Computed values

tetragonal Sn5SbTe4 (#139), 121Sb Mössbauer spectrum | r²SCAN+rVV10 | Sb Mössbauer isomer shift with respect to InSb -1.03 mm/s | electric quadrupole interaction parameter eQV_zz for antimony 4.47 mm/s | antimony electric field gradient (Vzz) -10.2 ×10²¹ V/m² | quadrupole asymmetry parameter for antimony 0.00
tetragonal CaZnSbF (#129), 121Sb Mössbauer spectrum | DFT (r2SCAN) | Sb Mössbauer isomer shift with respect to InSb 0.90 mm/s | electric quadrupole interaction parameter eQV_zz for antimony -1.95 mm/s | antimony electric field gradient (Vzz) 4.44 ×10²¹ V/m² | quadrupole asymmetry parameter for antimony 0.00